We ran MACE-MPA-0 (machine-learned potential) on tetragonal NiPt$_5$Co$_4$ (P4/mmm) and found that its enthalpy of formation is -0.1 eV/atom.
When a neutral Sr vacancy in Sr2LuNbO6 (P21/c) (40-atom cell, from the pure elements) is calculated with WC (remark: doubtful: it includes the strain energy of another functional's geometry), the E$_f$ is 9.1 eV.
When substitutional manganese on the nickel site (next to 5 Co, 2 Fe and 5 Ni) in monoclinic Ni$_4$Co$_3$Fe$_2$ (C2/m) (1 out of 16) is calculated with DFT (PBEsol), the near-Fermi-level density of states (DOS, window half-width ≈ 0.4 eV) is 1.126 states/eV per atom, the spin polarization near E$_F$ is -44.14 %, the net spin magnetic moment per cell is 51.85 Bohr magnetons and the largest on-site spin moment is 2.665 Bohr magnetons.
When monoclinic NiPtFe(001) surface (C2) (10.6 Å thick film) is calculated with DFT (PBEsol), the magnetic moment is 1.3 μB/atom.